Task: estimate the DFT (LDA) result for rhombohedral CaPbTe2 (R-3m).
Answer: hole mass (harmonic mean over directions) 0.223 m_e, shear modulus (Hill average) 25.78 GPa, Young's modulus (Hill average) 65.24 GPa, elastic constant C11 77.25 GPa and elastic constant C12 23.19 GPa

Q: What does DFT (LDA) give for Cs2Na3LiAsP (Pm)?
A: The hole mass (harmonic mean over directions) is 1.004 m_e and the energy of mixing from Cs2Na3LiAs2 and Cs2Na3LiP2 in the Pm structure is 2.319 meV/atom.

Q: What does SCAN+rVV10 give for tetragonal lithium indate (LiInO2) (I-42d)?
A: The hole mass (harmonic mean over directions) is 0.895 m_e.

Task: estimate the DFT-PBEsol result for rhombohedral RbZn2BO3Cl2 (R32).
Answer: hole mass (harmonic mean over directions) 1.965 m_e, shear modulus (Hill average) 14.21 GPa, Young's modulus (Hill average) 37.30 GPa, elastic constant C11 92.95 GPa and elastic constant C12 38.10 GPa

Task: estimate the DFT-r2SCAN result for rhombohedral BeHgZn2S4 (R3m).
Answer: hole mass (harmonic mean over directions) 0.535 m_e

Q: What does DFT (LDA) give for rhombohedral ordered Ga0.4Al0.6N (R3m)?
A: The hole mass (harmonic mean over directions) is 0.581 m_e.

Task: estimate the LDA (VWN) result for cubic zinc hexafluorostannate (ZnSnF6) (Fm-3m) (remark: doubtful).
Answer: hole mass (harmonic mean over directions) 1.151 m_e

Q: What does r2SCAN-L give for monoclinic Ba2Bi2O2Te3 (C2/m)?
A: The hole mass (harmonic mean over directions) is 0.371 m_e.

Q: What does DFT-r2SCAN give for rhombohedral GdRhH6 (R-3m)?
A: The hole mass (harmonic mean over directions) is 0.245 m_e, the shear modulus (Hill average) is 48.75 GPa, the Young's modulus (Hill average) is 121.5 GPa, the elastic constant C11 is 163.8 GPa, the elastic constant C12 is 43.38 GPa and the elastic constant C13 is 44.44 GPa.

Q: What does TASK give for cubic LiZrRuSb (F-43m)?
A: The hole mass (harmonic mean over directions) is 0.617 m_e.

Q: What does OFR2 give for trigonal Pb2H2O2ClBr (P3m1)?
A: The hole mass (harmonic mean over directions) is 1.780 m_e.

Task: estimate the r2SCAN+D3(BJ) result for monoclinic ordered InGaTe2.5Se0.5 (Cm).
Answer: hole mass (harmonic mean over directions) 0.584 m_e, highest zone-centre vibration of the computed cell 235.1 cm⁻¹ and energy of mixing from InGaSe3 and InGaTe3 in the Cmc21 structure 19.93 meV/atom

Q: What does DFT (LDA) give for monoclinic ordered Si0.5Ge0.5SSe (P21)?
A: The hole mass (harmonic mean over directions) is 1.115 m_e and the energy of mixing from SiSSe and GeSSe in the P21/c structure is 0.278 meV/atom.

Task: estimate the r2SCAN+D3(BJ)-ATM result for KNaGe2H6 (Pm).
Answer: hole mass (harmonic mean over directions) 1.118 m_e and highest zone-centre vibration of the computed cell 1823 cm⁻¹

Task: estimate the optPBE-vdW result for rhombohedral Sr4OSe3 (R-3m).
Answer: hole mass (harmonic mean over directions) 0.497 m_e

Q: What does DFT-PBEsol give for tetragonal RbMgSb (P4/nmm)?
A: The hole mass (harmonic mean over directions) is 0.481 m_e, the shear modulus (Hill average) is 13.91 GPa, the Young's modulus (Hill average) is 34.53 GPa, the elastic constant C11 is 52.11 GPa and the elastic constant C12 is 7.77 GPa.

Q: What does r2SCAN+SOC give for monoclinic Ag2GeS3 (Cc)?
A: The hole mass (harmonic mean over directions) is 0.564 m_e.

Q: What does DFT-PBEsol give for orthorhombic ordered Na0.75Li0.25Cl (Imm2)?
A: The hole mass (harmonic mean over directions) is 1.328 m_e, the shear modulus (Hill average) is 5.74 GPa, the Young's modulus (Hill average) is 15.81 GPa, the highest zone-centre vibration of the computed cell is 289.7 cm⁻¹, the energy of mixing from LiCl and NaCl in the P63/mmc structure is 18.38 meV/atom and the Poisson's ratio (Hill average) is 0.377.

Q: What does r2SCAN-L give for monoclinic ordered LiGaSTe0.5Se0.5 (C2)?
A: The hole mass (harmonic mean over directions) is 0.544 m_e.

Q: What does PBEsol+D3(BJ) give for rhombohedral ordered Zn0.6Hg0.4Te (R3m) (remark: doubtful: the gap is so narrow that the bands may be inverted)?
A: The hole mass (harmonic mean over directions) is 0.065 m_e.

Task: estimate the DFT-PBEsol result for Ca6S5Se (C2/m).
Answer: hole mass (harmonic mean over directions) 0.458 m_e, shear modulus (Hill average) 40.61 GPa, Young's modulus (Hill average) 99.31 GPa, Poisson's ratio (Hill average) 0.223 and longitudinal speed of sound in a polycrystal 6.257 km/s

Q: What does PBEsol+SOC give for rhombohedral La2InFeO6 (R-3) (remark: not the ground state; doubtful)?
A: The hole mass (harmonic mean over directions) is 1.048 m_e.

Q: What does AM05 give for orthorhombic MgPb2S3 (Immm) (remark: doubtful)?
A: The hole mass (harmonic mean over directions) is 0.272 m_e.

Task: estimate the r2SCAN+D3(BJ) result for orthorhombic bismuth orthoniobate (BiNbO4) (Cmc21).
Answer: hole mass (harmonic mean over directions) 1.502 m_e

Q: What does DFT-r2SCAN give for PbSi3Ge8 (P1)?
A: The hole mass (harmonic mean over directions) is 0.076 m_e, the highest zone-centre vibration of the computed cell is 397.7 cm⁻¹ and the energy of mixing from PbGe2 and SiGe2 in the Imm2 structure is 24.78 meV/atom.

Q: What does DFT-PBEsol give for orthorhombic ordered GaP0.6As0.4 (Imm2)?
A: The hole mass (harmonic mean over directions) is 0.176 m_e, the shear modulus (Hill average) is 49.13 GPa, the Young's modulus (Hill average) is 121.9 GPa, the Poisson's ratio (Hill average) is 0.241 and the Vickers hardness (empirical estimate) is 7.419 GPa.

Task: estimate the r2SCAN+D3(BJ) result for trigonal CsGeSbBr6 (P312) (remark: doubtful).
Answer: hole mass (harmonic mean over directions) 3.662 m_e

Task: estimate the TPSS result for tetragonal ordered KMgP0.5Sb0.5 (P4mm) (remark: doubtful).
Answer: hole mass (harmonic mean over directions) 0.593 m_e

Q: What does DFT-r2SCAN give for monoclinic Ba4Pb2BiAsSb2 (Pm)?
A: The hole mass (harmonic mean over directions) is 0.523 m_e.

Task: estimate the DFT-PBEsol result for orthorhombic cadmium metavanadate (CdV2O6) (Amm2) (remark: doubtful).
Answer: hole mass (harmonic mean over directions) 1.887 m_e

Task: estimate the optB88-vdW result for In2Al4AsP3Sb2 (C2) (remark: doubtful).
Answer: hole mass (harmonic mean over directions) 0.314 m_e

Q: What does r2SCAN+D3(BJ)-ATM give for orthorhombic BaCdMgTe3 (Cmcm)?
A: The hole mass (harmonic mean over directions) is 0.608 m_e.